Computed values

At the r2SCAN+rVV10 level, perovskite BaTiO3 with 1 Bi for Ba and 1 Na for Ba in 8 formula units (lowest arrangement found, stress-free, space group Cm) (remark: not checked against measurements; functionals give different space groups) shows a mean distance between barium and its coordinating neighbours of 2.814 Å, a length of the shortest bond to any barium atom of 2.699 Å, an ECoN(Ba) of 11.7, a maximum displacement d_max of Ba from its ideal site of 0.20 Å, a mean distance between bismuth and its coordinating neighbours of 2.363 Å and a length of the shortest bond to any bismuth atom of 2.302 Å.
At the r2SCAN+rVV10 level, Zr-site co-substituted BaZrO3 perovskite (1 In + 1 Nb, 8-f.u. cell) (energetically most favorable arrangement found, stress-free cell (P-1)) (remark: not checked against measurements; its symmetry isn't settled) shows a mean distance between barium and its coordinating neighbours of 2.956 Å, a length of the shortest bond to any barium atom of 2.902 Å, an ECoN(Ba) of 11.9, a maximum displacement d_max of Ba from its ideal site of 0.04 Å, a mean distance between zirconium and its coordinating neighbours of 2.094 Å and a length of the shortest bond to any zirconium atom of 2.058 Å.
At the r2SCAN+rVV10 level, Ba4Ti3O10 (Ruddlesden-Popper) ((001)-oriented film under +2% biaxial strain, space group Fmm2 (No. 42)) (remark: not checked against measurements) shows a mean distance between barium and its coordinating neighbours of 2.825 Å, a length of the shortest bond to any barium atom of 2.712 Å, an ECoN(Ba) of 10.2, a maximum displacement d_max of Ba from its ideal site of 0.13 Å, a mean distance between titanium and its coordinating neighbours of 1.941 Å and a length of the shortest bond to any titanium atom of 1.852 Å.